First-principles data

| compound | system | theory | remark | net spin on all the Co atoms [electrons] | net spin on all the Si atoms [electrons] |
|---|---|---|---|---|---|
| silicon | Co_Si, charge state -2, total spin 3/2, approximate point group Td (-43m) | DFT-HSE06 | sensitive to the k-mesh | 2.34 | 0.66 |